Simulation summary

| crystal | symmetry | functional | result |
|---|---|---|---|
| intermetallic MnAu5 | P4/mmm, no. 123 | r2SCAN | average net Bader charge per Mn atom 1.01 e; average net Bader charge per Au atom -0.20 e |
| palladium gallium arsenide (Pd8GaAs2) | Immm, no. 71 | r2SCAN | Re(ε) at 633 nm -3.5; ε″(633 nm) 24 |